{"compound": "amorphous InGaZnO4 generated with a cooling rate of 270 K/ps", "system": "O atom (bonded to 2 Ga and 2 Zn; 2.61 Å from the defect) at an O vacancy (charge 0; the missing O was bonded to 1 In, 2 Ga and 1 Zn; nearest metals In at 1.2 Å, Ga at 1.7 Å, Ga at 2.3 Å, Zn at 2.6 Å and In at 3.6 Å)", "method": "HSE06 on r2SCAN geometries", "remark": "such values missed their lab check; a learned potential made the glass", "NQCC C_Q for ¹⁷O [MHz]": 3.45}